DFT results

r2SCAN+rVV10 gives CsRb3In2Br6 (space group C2/m) an electron effective mass of 0.62 m_e.